First-principles data

Crystal & Symmetry & Functional & Result & lab value \\
\hline
TaS$_2$ & P$\bar{6}$c2 & r2SCAN+rVV10 & ρ 6.66 g/cc; energy relative to competing phases 14 meV per atom; atomisation energy per atom 6.03 eV/atom; density of states at the Fermi level 0.58 per eV per atom & TaS2 (phase not stated): density = 6.86 g/cm³, cohesive energy = 5.87 eV per atom \\
Ba$_2$MnCu$_2$ & P$\bar{3}$m1 & r2SCAN+rVV10 & atomic volume 31 Å^3/atom & - \\
Si$_2$BC$_2$P & Cmc2$_1$ & r2SCAN+rVV10 & atomic volume 11 Å^3/atom & - \\
La2Mg3Si3O12 & I41/acd & HSE & calculated VBM–CBM gap 5.5 eV & - \\